Calculated properties

gas-phase reaction LaCl2(OMe) → LaCl2 + OMe
functional: ωB97M-V//PBE0-D3(BJ)
remark: not checked against measurements
reaction enthalpy for bond cleavage at 298 K: 492.2 kJ mol⁻¹
reaction Gibbs free energy at 298 K and 1 bar: 450 kJ mol⁻¹
reaction Gibbs free energy at 500 K and 1 bar: 418 kJ mol⁻¹
reaction Gibbs free energy at 700 K and 1 bar: 387 kJ mol⁻¹

gas-phase reaction PtCl2(tmeda) → PtCl(tmeda) + Cl, tmeda: tetramethylethylenediamine
functional: CCSD(T)//PBE0-D3(BJ)
remark: not checked against measurements
reaction enthalpy for bond cleavage at 298 K: 391.0 kJ mol⁻¹

the gas-phase reaction HfF3(OH) → HfF2(OH) + F
functional: CCSD(T)//PBE0-D3(BJ)
remark: not checked against measurements
reaction enthalpy for bond cleavage at 298 K: 673.6 kJ mol⁻¹

gas-phase reaction BiCl2(NEtMe) → BiCl2 + NEtMe
functional: r2SCAN-D4//PBE0-D3(BJ)
remark: not checked against measurements
reaction enthalpy for bond cleavage at 298 K: 170.0 kJ mol⁻¹

gas-phase reaction LaCl2(NiPr2) → LaCl2 + NiPr2
functional: ωB97M-V//PBE0-D3(BJ)
remark: not checked against measurements
reaction enthalpy for bond cleavage at 298 K: 380.9 kJ mol⁻¹
reaction Gibbs free energy at 298 K and 1 bar: 326 kJ mol⁻¹
reaction Gibbs free energy at 500 K and 1 bar: 286 kJ mol⁻¹
reaction Gibbs free energy at 700 K and 1 bar: 247 kJ mol⁻¹

gas-phase reaction Y(NiPr2)3 → Y(NiPr2)2 + NiPr2
functional: PBE0-D3(BJ)
remark: not checked against measurements
reaction enthalpy for bond cleavage at 298 K: 359.2 kJ mol⁻¹
ΔS(298 K, 1 bar) for the reaction: 215 J/(mol K)

gas-phase reaction BBr3(thf) → BBr3 + THF, thf: tetrahydrofuran
functional: ωB97M-V//PBE0-D3(BJ)
remark: this method missed its lab check
reaction enthalpy for bond cleavage at 298 K: 84.9 kJ mol⁻¹
reaction Gibbs free energy at 298 K and 1 bar: 33 kJ mol⁻¹
reaction Gibbs free energy at 500 K and 1 bar: -4 kJ mol⁻¹
reaction Gibbs free energy at 700 K and 1 bar: -39 kJ mol⁻¹

the gas-phase reaction SeMe(SMe) → SeMe + SMe
functional: ωB97M-V//PBE0-D3(BJ)
remark: not checked against measurements
reaction enthalpy for bond cleavage at 298 K: 227.8 kJ mol⁻¹
reaction Gibbs free energy at 298 K and 1 bar: 184 kJ mol⁻¹
reaction Gibbs free energy at 500 K and 1 bar: 154 kJ mol⁻¹
reaction Gibbs free energy at 700 K and 1 bar: 123 kJ mol⁻¹

the gas-phase reaction CuCl(PEt3) → CuCl + PEt3
functional: ωB97M-V//PBE0-D3(BJ)
remark: this method missed its lab check; unsure, as CCSD(T) disagrees
reaction enthalpy for bond cleavage at 298 K: 216.9 kJ mol⁻¹
reaction Gibbs free energy at 298 K and 1 bar: 171 kJ mol⁻¹
reaction Gibbs free energy at 500 K and 1 bar: 137 kJ mol⁻¹
reaction Gibbs free energy at 700 K and 1 bar: 104 kJ mol⁻¹

gas-phase reaction Hf(OMe)3(OtBu) → Hf(OMe)2(OtBu) + OMe
functional: PBE0-D3(BJ)
remark: not checked against measurements
reaction enthalpy for bond cleavage at 298 K: 463.1 kJ mol⁻¹
ΔS(298 K, 1 bar) for the reaction: 191 J/(mol K)

the gas-phase reaction TiBr(OMe)3 → Ti(OMe)3 + Br
functional: PBE0-D3(BJ)
reaction enthalpy for bond cleavage at 298 K: 350.7 kJ mol⁻¹
ΔS(298 K, 1 bar) for the reaction: 173 J/(mol K)

gas-phase reaction Ir(hfac)(C2H4)2 → Ir(hfac)(C2H4) + C2H4, hfac: hexafluoroacetylacetonato
functional: r2SCAN-D4//PBE0-D3(BJ)
remark: not checked against measurements
reaction enthalpy for bond cleavage at 298 K: 239.5 kJ mol⁻¹

gas-phase reaction CrO2F2 → CrO2F + F
functional: PBE0-D3(BJ)
reaction enthalpy for bond cleavage at 298 K: 402.8 kJ mol⁻¹
ΔS(298 K, 1 bar) for the reaction: 160 J/(mol K)

gas-phase reaction GeCl2(NCMe) → GeCl2 + MeCN, NCMe: acetonitrile
functional: PBE0-D3(BJ)
remark: not checked against measurements
reaction enthalpy for bond cleavage at 298 K: 45.2 kJ mol⁻¹
ΔS(298 K, 1 bar) for the reaction: 117 J/(mol K)

gas-phase reaction MnCp(CO)2(NCMe) → MnCp(CO)(NCMe) + CO, NCMe: acetonitrile
functional: PBE0-D3(BJ)
remark: this method missed its lab check
reaction enthalpy for bond cleavage at 298 K: 158.9 kJ mol⁻¹
ΔS(298 K, 1 bar) for the reaction: 186 J/(mol K)

the gas-phase reaction Hf(nPr)Cl3 → HfCl3 + nPr
functional: r2SCAN-D4//PBE0-D3(BJ)
remark: not checked against measurements
reaction enthalpy for bond cleavage at 298 K: 286.0 kJ mol⁻¹